DFT results

[DFT (r2SCAN)] F-43m InAs host with zirconium incorporated at 3.12% of the indium lattice positions (5.6×10²⁰ cm⁻³), periodic array of neutral dopants, at the undoped r2SCAN+rVV10 lattice, site symmetry 222 (remark: not checked against measurements; another form is close in energy, and other methods may prefer it): mean NN distance dNN of Zr = 2.629 Å, Zr offset from the regular lattice position = 0.00 Å, total magnetic moment per dopant = 0.93 μB, mean undoped-host bond length at the substitution site = 2.634 Å